| formula | symmetry | system | functional | remark | result |
|---|---|---|---|---|---|
| Au | Fm3̄m | bound vacancy–fluorine pair, F next to 12 Au | r2SCAN meta-GGA | not checked against measurements | interstitial F–vacancy binding energy without zero-point correction (positive = attractive) 1.35 eV |
| VSi₂ | P6₂22 | V_Si–F complex, F next to 2 V and 4 Si | r2SCAN+rVV10 on rescaled r2SCAN geometries | not checked against measurements | interstitial F–vacancy binding energy without zero-point correction (positive = attractive) 3.16 eV; energy released when the vacancy captures an interstitial F atom (positive if exothermic, with r²SCAN zero-point correction) 3.18 eV |